Calculated properties

## Rb8Ta6O19(0001) (R-3)
r2SCAN meta-GGA results
surface energy: 0.1 J/m²

## FeSi8As7S8 (P1), (01-1) surface
r2SCAN+rVV10 results
remark: may be polar
surface energy: 0.3 J/m²

## TaNi15Si24 (P3m1), (10-11) surface, no spin
r2SCAN meta-GGA results
surface energy: 1.6 J/m²

## CuMnVO4 (Cmcm), (100) surface
r2SCAN+U results
surface energy: 0.7 J/m²

## NdCu4Al8(310) (I4/mmm)
r2SCAN meta-GGA results
surface energy: 1.3 J/m²

## SrMg9Ag3(001) (C2/m)
r2SCAN meta-GGA results
surface energy: 0.9 J/m²

## LiAg7Mg16Ga8Te32 (I-42m), (103) surface
r2SCAN meta-GGA results
surface energy: 0.5 J/m²

## LiZrSb (P4/nmm), (112) surface
r2SCAN meta-GGA results
surface energy: 0.9 J/m²

## Cu5Ge(11-23) (R32)
r2SCAN+rVV10 results
surface energy: 1.6 J/m²

## miassite (Rh17S15), (110) surface plane
r2SCAN meta-GGA results
surface energy: 1.3 J/m²

## Zr8O3N2 (C2/m), (100) surface
r2SCAN meta-GGA results
surface energy: 1.6 J/m²

## PrMg2Ni9(11-26) (R-3m)
r2SCAN meta-GGA results
surface energy: 1.8 J/m²

## Mn4Fe3Al(001) (Cm)
r2SCAN meta-GGA results
surface energy: 2.2 J/m²

## Li8In3 (R-3m), (11-20) surface
r2SCAN meta-GGA results
surface energy: 0.7 J/m²

## Hf3ZrO8(1-12) (P-1)
r2SCAN meta-GGA results
surface energy: 1.4 J/m²

## SrMgPd (Pnma), (210) surface
r2SCAN meta-GGA results
surface energy: 0.7 J/m²

## InGaAsP(11-20) (R3m)
r2SCAN meta-GGA results
surface energy: 0.6 J/m²

## YMn8Fe4(40-1) (Cm)
r2SCAN meta-GGA results
surface energy: 2.0 J/m²

## Ti2Rh3Cu(11-20) (P-3m1)
r2SCAN meta-GGA results
surface energy: 2.2 J/m²

## Lu8Y7MoO18(O2)7(110) (Cm)
r2SCAN meta-GGA results
remark: may be polar
surface energy: 1.0 J/m²

## As5Se8(100) (F-43m)
r2SCAN+rVV10 results
surface energy: 0.2 J/m²

## MnCo5Ga2(113) (P4/mmm)
r2SCAN meta-GGA results
surface energy: 2.2 J/m²

## ScIr32In15B32(11-1) (C2/m)
r2SCAN meta-GGA results
surface energy: 1.4 J/m²

## Co2N(210) (P4/mmm)
r2SCAN meta-GGA results
surface energy: 1.4 J/m²